- monoclinic LuNbO₄ (space group P2₁): HSE06@PBE calculated band gap 4.91 eV
- monoclinic W₃MoS₂Se₆ (space group Cm), neutral molybdenum interstitial (Moᵢ), 24 atoms per supercell, pure elements as reference: DFT (r2SCAN) (remark: doubtful: it includes the strain energy of another functional's geometry) formation energy 3.83 eV
- triclinic TeSe₅ (space group P1): PBE+D3(BJ) lattice constant a 5.285 Å, lattice constant b 8.199 Å, lattice constant c 8.199 Å
- MoW2Re (space group Ama2): RPBE formation energy 0.02 eV per atom
- tetragonal Pd₅CdSe (space group P4/mmm), aluminum incorporated on the cadmium sublattice (Al_Cd), 1 of 4 replaced: DFT (PBE) density of states within about 0.4 eV of the Fermi level 0.365 states/eV per atom
- brookite (TiO₂): DFT (PBEsol) calculated band gap 2.34 eV [observed: band gap = 3.2 eV (brookite)]
- Ca2CuO2Br2 (space group I4/mmm), sheet, 2 layers: PBE+D3(BJ) mean distance to the nearest neighbour 2.386 Å, height between the outermost atoms 14.57 Å
- trigonal Mg₃FCl₅ (space group P3m1), neutral vacancy on the fluorine sublattice (V_F), 36 atoms per supercell, pure elements as reference: DFT-LDA (remark: doubtful: it includes the strain energy of another functional's geometry) formation energy 6.85 eV